Simulation summary

An O atom (neighbours Ga at 1.82 Å (which has 4 O), Zn at 1.95 Å (4 O), In at 2.08 Å (5 O)) in low-density non-crystalline InGaZnO$_{4}$ (mass density 4.75 g/cm³) (quenched, defect-free, sample ID 4, 1 eV broadening applied, energy calibrant: measured ZnO peak) was studied in r2SCAN with a full core hole (remark: such values missed their lab check; a learned potential made the glass), where its onset of the O K-edge absorption (where the cross-section reaches 0.25 Mb) equals 531.89 eV, its centroid of the O K-edge absorption (over 528 to 548 eV) equals 538.71 eV, its peak energy of the O K-edge absorption (1st of 3 peaks) equals 533.9 eV, its peak energy of the O K-edge absorption (2nd of 3 peaks) equals 539.5 eV and its peak energy of the O K-edge absorption (3rd of 3 peaks) equals 541.5 eV.